DFT results

| Crystal | Theory | Average DOS within approximately ±0.2 eV of the Fermi level [states/eV per atom] |
|---|---|---|
| Ti2InC MAX phase | DFT-LDA | 0.300 |